1. electron-induced heterolytic cleavage SiCl3(SH) → SiCl2(SH)⁺ + Cl⁻ in the gas phase: B2GP-PLYP-D3(BJ)//ωB97X-D3(BJ) (remark: not checked against measurements) thermochemical onset at 0 K 8.40 eV
2. GaN capped with SiO2 on its polar surfaces, Si atom (bonded to 3 O at 1.56 to 1.63 Å and 1 N at 1.78 Å; 4.2 Å from the defect's centre; 1.0 Å into the amorphous SiO2 from the interface at the N face (000-1) of GaN) at interstitial H (charge -1; 3.7 Å into the amorphous SiO2 from the interface at the N face (000-1) of GaN) in a stack: r2SCAN ΔSCF on HSE06 geometries (remark: atoms' shifts narrowly missed their lab check; one small model of the interface; the frozen core made Si's shifts 12% too large in test molecules) Si 2p binding energy shift relative to the average inside the defect-free amorphous SiO2 -1.31 eV
3. free-standing wz-ZnO(11-20) (bulk space group P6_3mc, thickness of 10 cation layers), with 2 adsorbed H2O per face in a 29 Å² surface unit cell: LDA on r2SCAN+rVV10 geometries (remark: not checked against measurements) total energy referenced to the bulk P63mc wurtzite crystal and isolated H2O molecules (T = 0 K) -108.1 meV per cation
4. single Mo adatom on one pseudomorphic layer of Co grown on Rh(111): DFT-PBEsol (remark: the added element's arrangement is assumed) shortest adatom–Co bond length at the saddle point of the hop with the lowest activation energy 2.12 Å, transition-state height above the clean surface's topmost atom, for the lowest-barrier hop 1.26 Å, Bader charge at the transition state of the lowest-barrier hop 0.41 e, absolute Hirshfeld spin moment of the adatom at the saddle point of the easiest hop 0.57 Bohr magnetons